First-principles data

Q: What does DFT-HSE06 give for hexagonal LuInO3 (P6_3cm, hexagonal)?
A: The ε_∞ is 3.86, the index of refraction is 1.97, the birefringence Δn is 0.037, the sub-bandgap reflectance is 0.106 and the electronic polarisability is 7.89 Å³ per formula unit.

Q: What does DFT-HSE06 give for monoclinic W2SeS3 (Pm, monoclinic)?
A: The ε_∞ is 10.6, the index of refraction is 3.25, the birefringence Δn is 1.295, the sub-bandgap reflectance is 0.281 and the electronic polarisability is 20.5 Å³ per formula unit.